sinoite (N₂OSi₂), (110) facet, 4.7 Å thick film by PBE+D2 → electron affinity 3.44 eV
O₅S₃W₄, point defect V_O⁰ (site 3 of 4) in a sheet, 36-atom simulation cell by r2SCAN meta-GGA (remark: doubtful) → electron affinity 4.34 eV
SnHfO₄ (tin hafnium oxide) (I4₁md), (110) facet, 4.8 Å thick film by PBE0@PBE → electron affinity 4.57 eV
3C-SiC (F-43m), (110) surface, 12.3 Å film, hydrogen-capped by PBE0@PBE → electron affinity 2.68 eV
CoP₂ (cobalt phosphide) (P2₁/c), (010) facet, 11.1 Å thick film by PW91 → electron affinity 5.04 eV
PbSn₄Te₅ (lead tin telluride) (I4/mmm), (110) facet, 6.4 Å thick film by RPBE → electron affinity 3.30 eV
arsenopyrite AsFeS(100) surface, 15.6 Å thick film by DFT-LDA (remark: doubtful) → electron affinity 5.00 eV
MoSSe, point defect Bi_Mo (next to 4 S and 2 Se) in a sheet, 8.33% Bi substitution by GGA-PBEsol → electron affinity 5.25 eV
chalcopyrite CuGaS₂(110) surface (I-42d), 9.5 Å thick film by DFT-LDA → electron affinity 4.34 eV
C₂SiSn(11-20) surface (R3m), 10.0 Å thick film by DFT-LDA → electron affinity 4.90 eV
CGe₂Si₂Sn(100) surface (Imm2), 3.8 Å thick film by r2SCAN+rVV10 → electron affinity 4.17 eV
ZnSn₃O₄ (zinc tin oxide) (I4mm), ultrathin sheet, 3 ML by r2SCAN+D3(BJ) (remark: doubtful) → electron affinity 3.90 eV
hexagonal diamond Sn (P63/mmc), (0001) surface, 3.9 Å film, hydrogen-capped by GGA-PBE → electron affinity 4.48 eV
wurtzite CdTe(10-10) surface (P6₃mc), 16.2 Å thick film by revPBE → electron affinity 4.02 eV [experiment: CdTe (zinc blende, F-43m): electron affinity 4.28 eV (300 K)]
6H-CdI₂ (P-3m1), ultrathin sheet, 2 ML by HSE06 hybrid DFT → electron affinity 3.62 eV
GeO₄Sn(001) surface (P2₁/c), 5.0 Å thick film by GGA-PBE → electron affinity 6.46 eV